compound & space group & case & functional & remark & result \\
\hline
cobalt aluminum germanide Co$_4$Al$_3$Ge & P4/mmm & (001) in-plane biaxial strain of -3% & optB86b-vdW & - & D(E) averaged from about 0.2 eV below to about 0.2 eV above E$_F$ 0.557 states/eV per atom; spin polarization near the Fermi level 0.75 %; maximum site-projected spin moment 0.338 Bohr magnetons \\
InAl$_5$As$_3$Bi$_3$ & P3m1 & - & r²SCAN & - & frequency of the lowest Γ-point optical mode (negative values denote imaginary frequencies) 27.39 1/cm \\
calcium magnesium selenide Ca$_3$MgSe$_4$ & Pm$\bar{3}$m & - & PBEsol & doubtful & static dielectric constant κ 25 \\
MgTaPt$_2$ intermetallic & P4/mmm & - & r²SCAN & - & D(E) averaged from about 0.2 eV below to about 0.2 eV above E$_F$ 0.348 states/eV per atom; mean magnitude of the group velocity on the Fermi surface 6.899 10⁵ m/s; polycrystalline shear modulus in the Voigt-Reuss-Hill approximation 93.82 GPa; E$_{VRH}$ 240.0 GPa; C11 336.3 GPa; C12 90.12 GPa \\
ordered HgS$_{0.25}$Te$_{0.75}$ & Cm & cell parameters taken from Cd$_4$STe$_3$ & r²SCAN & - & frequency of the lowest Γ-point optical mode (negative values denote imaginary frequencies) 12.85 1/cm \\
ordered Cs$_2$CdSe$_{1.5}$S$_{0.5}$ & Cm & - & PBEsol & - & electron effective mass 0.26 m_0 \\
TiSnO4 & I-4m2 & +1.5% biaxial strain in the (001) plane & PET-OMAD-S+D3(BJ) (machine-learned potential) & - & strain energy E$_s$ 3.950 meV/atom; mean in-plane normal stress in the tension-positive convention 3.402 GPa \\
ZrTaRu2 & P4/mmm & - & r²SCAN & - & D(E) averaged from about 0.2 eV below to about 0.2 eV above E$_F$ 0.761 states/eV per atom; mean magnitude of the group velocity on the Fermi surface 3.681 10⁵ m/s \\
CaMg2Se3 & Immm & - & vdW-DF & - & m$_h$* (harmonic average over directions) 0.420 m_0 \\
Sn$_2$Si$_2$CGe$_3$ & Pmm2 & - & r²SCAN & without LO-TO splitting & highest optical phonon frequency at Γ 494 1/cm \\
PtNi$_4$ intermetallic & I4/m & uniaxial strain ε = -4.5% along [110] & WC & - & D(E) averaged from about 0.2 eV below to about 0.2 eV above E$_F$ 1.496 states/eV per atom; spin polarization near the Fermi level -70.94 %; maximum site-projected spin moment 0.683 Bohr magnetons \\
SrNi$_2$Cu$_3$ intermetallic & P6/mmm & - & BLYP & - & mean atomic volume 16 Å^3/atom \\
In$_2$GaTe$_2$Se & P$\bar{3}$m1 & (11$\bar{2}$0) in-plane biaxial strain of +1.5% & HSEsol & - & mean atomic volume 26 Å^3/atom \\
Hf2ZnGa3 & R-3m & - & PET-MAD-S 1.6 (machine-learned potential) & - & mean atomic volume 16 Å^3/atom \\
MgWS4 & P2/c & -4.5% biaxial strain in the (100) plane & BLYP & - & mean atomic volume 21 Å^3/atom \\
IrPt$_3$ intermetallic & Pmmm & - & r²SCAN & - & transverse elastic wave velocity in the polycrystal 2.084 km/s; Debye temperature from elastic wave velocities 282.8 K \\
ruthenium nickel rhodium phosphide Ru$_4$NiRh$_3$P$_4$ & P$\bar{4}$3m & - & HSEsol & - & computed bandgap 0.0 eV \\
barium zinc fluoride Ba$_2$ZnF$_6$ & P$\bar{3}$m1 & - & r²SCAN & - & mean atomic volume 14 Å^3/atom \\
MgLaScCd & F-43m & - & r²SCAN+D3(BJ) & - & enthalpy of formation -0.2 eV per atom \\
SrAl2Te2Se2 & Pnc2 & - & PBEsol & - & electron effective mass 0.38 m_0 \\
MoHfFeAl intermetallic & P4mm & - & PBEsol+DMFT & - & largest long-lived d-shell local moment in the paramagnetic state 0.922 Bohr magnetons; max. d-shell μ$_{inst}$ 1.925 Bohr magnetons; effective mass enhancement 1.883 \\
hcp Ag & P6$_3$/mmc & shear strain of +0.75% between the [11$\bar{2}$0] and [0001] directions & SCC-DFTB (tight binding) & - & D(E) averaged from about 0.2 eV below to about 0.2 eV above E$_F$ 0.344 states/eV per atom; mean magnitude of the group velocity on the Fermi surface 11.45 10⁵ m/s; strain energy E$_s$ 0.001 meV/atom; τ$_{shear}$ 0.051 GPa \\
YCu2Al & R-3m & - & MS-B86bl & doubtful: it includes the strain energy of another functional's geometry & enthalpy of formation -0.4 eV per atom \\
Lu2CrO6 & I-42m & - & AM05 & - & computed minimum direct energy gap 2.450 eV \\